First-principles data

Formula; Symmetry; Method; Result
MgSr3GeP4; P2_12_12_1, No. 19; r2SCAN; "density 3.52 g/cm³; energy above competing phases 69 meV/atom; cohesive energy 3.73 eV/atom"
RhFeSb; F-43m, No. 216; r2SCAN; "density 8.44 g/cm³; energy above competing phases 123 meV/atom; cohesive energy 4.45 eV/atom; states at Fermi level 0.39 per eV per atom"
Cu2Co5Y2; R-3m, No. 166; r2SCAN; "density 7.62 g/cm³; cohesive energy 4.51 eV/atom; states at Fermi level 0.601 per eV per atom"
Ba4CuInBi4; Pmmm; r2SCAN; "density 7.01 g/cm³; energy above competing phases 192 meV/atom; cohesive energy 3.08 eV/atom; states at Fermi level 0.42 per eV per atom"
FeMnZr; Imma, No. 74; r2SCAN; "density 7.29 g/cm³; energy above competing phases 53 meV/atom; cohesive energy 4.66 eV/atom; states at Fermi level 0.76 per eV per atom"
Ti3YN5; Pnna, No. 52; r2SCAN; "density 5.21 g/cm³; energy above competing phases 18 meV/atom; cohesive energy 6.45 eV/atom; states at Fermi level 0.01 per eV per atom"
SnSi6; C2/m; r2SCAN; "density 3.11 g/cm³; energy above competing phases 48 meV/atom; cohesive energy 4.42 eV/atom; states at Fermi level 0.07 per eV per atom"
TiCu2O4; I4_1/amd, No. 141; r2SCAN; "density 5.00 g/cm³; energy above competing phases 78 meV/atom; cohesive energy 5.19 eV/atom"